First-principles data

r2SCAN+rVV10 run on cubic cesium tin tribromide (No. 221) (remark: or more) finished: VB1–VB2 splitting at the VBM = 3.00 eV, minimum splitting between the top two valence bands near the VBM = 3.00 eV
r²SCAN run on α-zirconium nitride iodide (No. 59) finished: VB1–VB2 splitting at the VBM = 0.24 eV, minimum CB to CB+1 separation ΔE_min around the CBM = 1.68 eV, minimum splitting between the top two valence bands near the VBM = 0.16 eV, average in-plane hole effective mass (r2SCAN) = 0.34 m₀
r2SCAN+rVV10 run on Ac2GeI2 (R-3m) finished: VB1–VB2 splitting at the VBM = 0.20 eV, minimum CB to CB+1 separation ΔE_min around the CBM = 1.89 eV, minimum splitting between the top two valence bands near the VBM = 0.00 eV, splitting between the spin-up and spin-down conduction band minima = 0.00 eV, splitting between the spin-up and spin-down valence band maxima = 0.00 eV, average in-plane me* = 0.32 m₀
r2SCAN+rVV10 run on β-V2O5 (P21/m) finished: VB1–VB2 splitting at the VBM = 0.02 eV, minimum CB to CB+1 separation ΔE_min around the CBM = 0.07 eV, minimum splitting between the top two valence bands near the VBM = 0.00 eV, splitting between the spin-up and spin-down conduction band minima = 0.00 eV, splitting between the spin-up and spin-down valence band maxima = 0.00 eV, average in-plane hole effective mass = 3.33 m₀
a calculation of effective masses (r2SCAN on HSE06's structure, without spin-orbit coupling) run on SnSr4S5 (No. 44) finished: VB1–VB2 splitting at the VBM = 2.19 eV, minimum CB to CB+1 separation ΔE_min around the CBM = 1.46 eV, minimum splitting between the top two valence bands near the VBM = 2.05 eV, larger of the average electron and hole effective masses in r2SCAN = 0.36 m₀
r2SCAN+rVV10 run on tantalum dioxybromide (TaO2Br) (No. 63) finished: VB1–VB2 splitting at the VBM = 0.36 eV, minimum CB to CB+1 separation ΔE_min around the CBM = 0.26 eV, minimum splitting between the top two valence bands near the VBM = 0.05 eV, max(⟨me*⟩, ⟨mh*⟩) = 2.00 m₀, average effective mass m* of the heavier charge carrier relative to that of the lighter one = 3.98
r2SCAN+rVV10 run on Sc2YSe3Cl3 (No. 2) finished: VB1–VB2 splitting at the VBM = 0.41 eV, minimum CB to CB+1 separation ΔE_min around the CBM = 0.00 eV, minimum splitting between the top two valence bands near the VBM = 0.32 eV, splitting between the spin-up and spin-down conduction band minima = 0.00 eV, splitting between the spin-up and spin-down valence band maxima = 0.00 eV, average in-plane hole effective mass = 0.43 m₀
r2SCAN+rVV10 run on SnCaAsBr3 (No. 156) finished: VB1–VB2 splitting at the VBM = 0.00 eV, minimum CB to CB+1 separation ΔE_min around the CBM = 2.34 eV, minimum splitting between the top two valence bands near the VBM = 0.00 eV, average in-plane me* = 0.12 m₀
r²SCAN run on PbSr3S4 (No. 139) finished: VB1–VB2 splitting at the VBM = 0.16 eV, minimum CB to CB+1 separation ΔE_min around the CBM = 0.00 eV, minimum splitting between the top two valence bands near the VBM = 0.15 eV, splitting between the spin-up and spin-down conduction band minima = 0.00 eV, splitting between the spin-up and spin-down valence band maxima = 0.00 eV, max(⟨me*⟩, ⟨mh*⟩) = 0.30 m₀
r2SCAN+rVV10 run on CsCrH3 (I4/mcm) finished: VB1–VB2 splitting at the VBM = 0.36 eV, minimum CB to CB+1 separation ΔE_min around the CBM = 0.00 eV, minimum splitting between the top two valence bands near the VBM = 0.00 eV
r2SCAN+rVV10 run on AgRbTe (No. 129) finished: VB1–VB2 splitting at the VBM = 0.00 eV, minimum CB to CB+1 separation ΔE_min around the CBM = 0.41 eV, minimum splitting between the top two valence bands near the VBM = 0.00 eV
r²SCAN run on MnSrSbF (No. 129) finished: VB1–VB2 splitting at the VBM = 0.00 eV, minimum CB to CB+1 separation ΔE_min around the CBM = 0.00 eV, minimum splitting between the top two valence bands near the VBM = 0.00 eV